DFT results

Task: estimate the GGA-PBEsol result for BiTiO3 (R-3c) (remark: without LO-TO splitting).
Answer: highest zone-center phonon 645 cm⁻¹

Task: estimate the HSE12s result for ScGe2 (Cmcm) (+2% biaxial strain in the (001) plane).
Answer: lowest optical phonon at the zone centre (negative if imaginary) 82.41 cm⁻¹